Ba4AgIn (space group P4/mmm) by r²SCAN+SOC => electronic DOS in a window of about ±0.2 eV centered on the Fermi energy 1.143 states/eV per atom
(10-10) Co2Pd surface (space group P-62m), 7.8 Å film by HSEsol (remark: doubtful: the cells may be in different spin or electronic states, so their differences needn't come from the stated change) => electronic DOS in a window of about ±0.2 eV centered on the Fermi energy 0.295 states/eV per atom, spin polarisation in the vicinity of the Fermi level -41.47 %, maximum atom-resolved spin moment 2.209 Bohr magnetons
(100) InGa3 surface (space group I4/mmm), 10.2 Å film by DFT (LDA) (remark: doubtful) => electronic DOS in a window of about ±0.2 eV centered on the Fermi energy 0.428 states/eV per atom
(010) Pd5Ag surface (space group Cmmm), 5.9 Å film by r²SCAN+D3(BJ)-ATM+SOC (remark: doubtful) => electronic DOS in a window of about ±0.2 eV centered on the Fermi energy 1.386 states/eV per atom
FeSi2 (space group Fm-3m), (110) surface, 9.4 Å film by DFT (r2SCAN) => electronic DOS in a window of about ±0.2 eV centered on the Fermi energy 0.653 states/eV per atom
(100) Rh2InP surface (space group Pmmn), 7.1 Å film by DFT-PBEsol => electronic DOS in a window of about ±0.2 eV centered on the Fermi energy 0.397 states/eV per atom
(101) CaIr2Zn4 surface (space group I4/mmm), 4.1 Å film by DFT (LDA) => electronic DOS in a window of about ±0.2 eV centered on the Fermi energy 0.452 states/eV per atom
FeGa2Al6 (space group P-62m) by DFT (LDA) => electronic DOS in a window of about ±0.2 eV centered on the Fermi energy 0.331 states/eV per atom, spin polarisation in the vicinity of the Fermi level 3.04 %, maximum atom-resolved spin moment 0.275 Bohr magnetons
(11-20) VFeSb surface (space group P6_3/mmc), 8.7 Å film by DFT-PBEsol (remark: doubtful) => electronic DOS in a window of about ±0.2 eV centered on the Fermi energy 1.035 states/eV per atom, spin polarisation in the vicinity of the Fermi level 14.51 %, maximum atom-resolved spin moment 2.049 Bohr magnetons
CuAs2Se (space group P3m1), 2D form, 2 layers by MGGAC => electronic DOS in a window of about ±0.2 eV centered on the Fermi energy 0.390 states/eV per atom
YTi2Ir2, (100) film, about 8 Å thick (on the ordered crystal's own axes), with Rh for the outermost Ir by DFT-PBEsol => electronic DOS in a window of about ±0.2 eV centered on the Fermi energy 1.188 states/eV per atom, spin polarisation in the vicinity of the Fermi level 15.22 %, maximum atom-resolved spin moment 0.363 Bohr magnetons
Mg3RuPd2Sn3 (space group P-62m) by vdW-DF2 (remark: doubtful) => electronic DOS in a window of about ±0.2 eV centered on the Fermi energy 0.491 states/eV per atom
(10-10) 211 MAX phase Ta2AlC surface, 13.3 Å film by DFT (r2SCAN) => electronic DOS in a window of about ±0.2 eV centered on the Fermi energy 0.434 states/eV per atom
Cs2TaBr6 (space group Fm-3m) by SOGGA => electronic DOS in a window of about ±0.2 eV centered on the Fermi energy 1.104 states/eV per atom
(100) LaPt2Zn2 surface (space group I4/mmm), 4.0 Å film by r²SCAN+SOC (remark: doubtful) => electronic DOS in a window of about ±0.2 eV centered on the Fermi energy 0.394 states/eV per atom
Fe2CuAl3, (110) slab, about 8 Å thick, with Ag for the outermost Cu by DFT-PBEsol => electronic DOS in a window of about ±0.2 eV centered on the Fermi energy 0.750 states/eV per atom, spin polarisation in the vicinity of the Fermi level -34.22 %, maximum atom-resolved spin moment 1.835 Bohr magnetons
(10-11) Fe4Ni surface (space group R-3m), 6.3 Å film by DFT (r2SCAN) => electronic DOS in a window of about ±0.2 eV centered on the Fermi energy 0.854 states/eV per atom, spin polarisation in the vicinity of the Fermi level -64.52 %, maximum atom-resolved spin moment 3.143 Bohr magnetons
Ti4RuAlN2 (space group P-6m2) by optPBE-vdW => electronic DOS in a window of about ±0.2 eV centered on the Fermi energy 0.604 states/eV per atom
(110) Rh3Pd surface (space group P4/mmm), 5.7 Å film by HISS => electronic DOS in a window of about ±0.2 eV centered on the Fermi energy 0.747 states/eV per atom
(100) Co2Pt2Ni3 surface (space group C2/m), 8.0 Å film by DFT (r2SCAN) => electronic DOS in a window of about ±0.2 eV centered on the Fermi energy 0.937 states/eV per atom, spin polarisation in the vicinity of the Fermi level -70.20 %, maximum atom-resolved spin moment 2.188 Bohr magnetons
VW2Cr3 (space group P4/mmm) by DFT-PBEsol => electronic DOS in a window of about ±0.2 eV centered on the Fermi energy 0.589 states/eV per atom, shear modulus (VRH average) 118.5 GPa, Young's modulus (Voigt–Reuss–Hill average) 311.6 GPa, elastic stiffness coefficient c11 508.1 GPa, elastic stiffness coefficient c12 168.6 GPa, elastic stiffness coefficient c13 162.4 GPa
(101) Ti3Ru2 surface (space group P4/mmm), 11.9 Å film by hybrid DFT (HSE06) => electronic DOS in a window of about ±0.2 eV centered on the Fermi energy 0.406 states/eV per atom
(100) CeIr2Sn2 surface (space group P4/nmm), 8.8 Å film by DFT (LDA) => electronic DOS in a window of about ±0.2 eV centered on the Fermi energy 1.166 states/eV per atom, spin polarisation in the vicinity of the Fermi level 13.91 %, maximum atom-resolved spin moment 0.152 Bohr magnetons
Hf2MoPd (space group Fm-3m) by r²SCAN+D3(BJ)+SOC => electronic DOS in a window of about ±0.2 eV centered on the Fermi energy 0.369 states/eV per atom, mean carrier speed at the Fermi energy 4.315 10⁵ m/s
(0001) NiCu2Sn4 surface (space group R-3m), 8.8 Å film by HSE12s => electronic DOS in a window of about ±0.2 eV centered on the Fermi energy 0.458 states/eV per atom
AgCu2Sn4, (10-11) film, about 7 Å thick (on the ordered crystal's own axes), with Bi for the outermost Sn by hybrid DFT (HSE06) => electronic DOS in a window of about ±0.2 eV centered on the Fermi energy 0.275 states/eV per atom
BaCuBiAs (space group P4/nmm) by hybrid DFT (HSE06) => electronic DOS in a window of about ±0.2 eV centered on the Fermi energy 0.414 states/eV per atom
(100) Hf2In4Ga surface (space group P4/mbm), 10.0 Å film by DFT-PBEsol => electronic DOS in a window of about ±0.2 eV centered on the Fermi energy 0.807 states/eV per atom
(11-20) ZnSn2Bi surface (space group R3m), 4.4 Å film by DFT (r2SCAN) (remark: doubtful) => electronic DOS in a window of about ±0.2 eV centered on the Fermi energy 0.172 states/eV per atom
La4PdAg3 (space group P4/mmm), (110) surface, 5.3 Å film by r²SCAN+rVV10 => electronic DOS in a window of about ±0.2 eV centered on the Fermi energy 1.244 states/eV per atom
(110) Sr4ZnIn3 surface (space group P4/mmm), 5.6 Å film by DFT (LDA) (remark: doubtful) => electronic DOS in a window of about ±0.2 eV centered on the Fermi energy 0.762 states/eV per atom
(10-10) In2Sn7 surface (space group P-31m), 9.8 Å film by DFT-PBEsol => electronic DOS in a window of about ±0.2 eV centered on the Fermi energy 0.463 states/eV per atom